At the r2SCAN+rVV10 level, cubic BaNbO3(110) deposited on CaFe2O4-type SrY2O4(001) (remark: this method failed a lab check: work of separation) shows a work of separation of 1.63 J/m².

At the r2SCAN+rVV10 level, Pm-3m ScAl3(100) on Pm-3m VTc(110) shows a work of separation of 4.14 J/m², a shortest distance across of 2.61 Å and a contact potential of -0.33 eV.

At the r2SCAN+rVV10 level, P-4m2 HgCdTe2(112) [zincblende (110)] on I-42d CuAlS2(110) shows a work of separation of 0.25 J/m², a shortest distance across of 2.49 Å and an interface dipole of -0.57 eV.

At the r2SCAN+rVV10 level, tetragonal ZrO2(100) deposited on cubic KCl(110) shows a work of separation of 0.83 J/m², a shortest distance across of 2.54 Å and an interface dipole of 0.68 eV.

At the r2SCAN+rVV10 level, NaCl-type NdSb(100) deposited on cubic ScPt3(100) shows a work of separation of 2.54 J/m², a shortest distance across of 2.71 Å and a contact potential of -1.28 eV.

According to r2SCAN+rVV10, In(101) on Mo2C(111) (ζ-Fe2N structure) has a work of separation of 2.46 J/m², a work of adhesion (at most twice the metal's surface energy) of 1.03 J/m², a contact angle of 0 degrees and a spacing of 1.42 Å.

At the r2SCAN+rVV10 level, bcc Ra(111) deposited on monoclinic SrSiO3(10-1) (remark: this method failed a lab check: work of separation) shows a work of separation of 0.79 J/m².

At the r2SCAN+rVV10 level, tetragonal Ta4N5(100) deposited on orthorhombic TaNi3(010) shows a work of separation of 3.96 J/m², a shortest distance across of 1.87 Å and a contact potential of -1.32 eV.